DFT results

formula	symmetry	system	theory	remark	result
Ca2InGaN2	P4mm	Sn substituting for Ga, 1 in 4	HSE06 hybrid DFT	doubtful	density of states N(E) averaged over approximately E$_{F}$ ± 0.4 eV 0.082 states/eV per atom
YSc4In2N7	C2/m	-	DFT (PBEsol)	doubtful	orientationally averaged electronic relative permittivity ε$_{r}$,∞ 9.572; static refractive index n(0) averaged over directions 3.094
Nb$_{2}$Si	I4/mcm	-	DFT (PBEsol)	-	formation energy from the elements -0.6 eV/atom
ordered ZnS$_{0.875}$Se$_{0.125}$	P-4m2	-	GW (G0W0@PBE)	-	calculated largest energy gap near the Fermi level 2.993 eV; calculated E$_{LUMO}$ − E$_{HOMO}$ 2.993 eV
Y$_{2}$AuAg$_{3}$	P4mm	strontium incorporated on the yttrium sublattice (SrY) (next to 6 Ag and 4 Au), 1 out of 8	PET-OMat-S (machine-learned potential)	-	substitution energy E$_{sub}$ 0.9 eV
SrAgCrTe$_{3}$	P2$_{1}$/m	(0 0 1) surface, 9.4 Å thin film	optB88-vdW	doubtful: it includes the strain energy of another functional's geometry	E$_{surf}$ 0.5 J m⁻²
Cd$_{5}$Zn$_{2}$S$_{4}$Se$_{3}$	R3m	neutral selenium monovacancy (VSe) (site 1 of 3), relative to the pure elements, supercell of 42 atoms	optB88-vdW	doubtful: it includes the strain energy of another functional's geometry	ΔE$_{f}$ 2.0 eV
Mg2Ir5B2Ge	P4/mbm	-	HSE06 hybrid DFT	-	density of states N(E) averaged over approximately E$_{F}$ ± 0.4 eV 0.110 states/eV per atom
BaZn	-	(110)-oriented film, about 11 Å thick, with calcium in place of the outermost barium	HSE06 hybrid DFT	-	calculated energy band gap 0.0 eV
MnPdTe$_{4}$	C2/m	(0 1 0) surface, 8.0 Å thin film	HSE06 hybrid DFT	-	net spin moment 0.6 μB/atom
HfPtPd2	Cmcm	(001) surface, 9.2 Å film	r2SCAN meta-GGA	-	density of states N(E) averaged over approximately E$_{F}$ ± 0.2 eV 0.308 states/eV per atom
SrVCoP$_{2}$	I-4m2	(1 0 0) surface, 3.8 Å thin film	PBEsol+SOC	-	density of states N(E) averaged over approximately E$_{F}$ ± 0.2 eV 1.047 states/eV per atom; maximum spin magnetic moment on a single atom 1.313 μB; largest orbital moment magnitude on any atom 0.053 μB
ZnNbF6	P312	(11-20) surface, 7.5 Å film	r2SCAN meta-GGA	-	density of states N(E) averaged over approximately E$_{F}$ ± 0.2 eV 0.772 states/eV per atom
Y$_{3}$Ge$_{2}$	P4/mbm	(1 0 0) surface, 7.5 Å thin film	GAM	-	work function Φ 3.1 eV
TlHClBr	Cm	(0 1 0) surface, 10.0 Å thin film	DFT (PBEsol)	-	calculated energy band gap 3.7 eV
Mg2Zr3O8	C2/m	Sb substituting for Zr (site 2 of 2), 1 in 6	HSE06 hybrid DFT	doubtful: it includes the strain energy of another functional's geometry	substitution energy E$_{sub}$ 7.8 eV